[transition-state theory on optB88-vdW//r²SCAN+rVV10] a-SiO2 (4.1 OH/nm²), reaction C6H15OSi* + H* → C6H16OSi at a full inhibitor layer of butyl(dimethylamino)dimethylsilane (bound by SiMe2(nBu)(NMe2) + H* → SiC6H15* + C2H7N; 2.1 per nm²), in-plane cell area 1.45 nm² (remark: r2SCAN+rVV10 missed its lab check on layers' densities and losses; a higher saddle may lie on the way; an unconfirmed saddle; one patch of a glass that a learned potential made; the saddle covers only part of the step; the slab has a lower form; with estimated vibrations): Arrhenius Ea of the forward reaction at 250 °C = 1.95 eV, log10 of the forward rate constant in s⁻¹ at 250 °C = -5.3, log kb (base 10, backward reaction, s⁻¹) at 250 °C = 11.0